PdPt₃Ge₄ [Pm] / r2SCAN / density of electronic states g(E) within roughly 0.2 eV on either side of the Fermi level: 0.255 states/eV per atom
2H-aluminium phosphide / PBEsol (remark: without LO-TO splitting) / highest optical phonon frequency at Γ: 434 cm^-1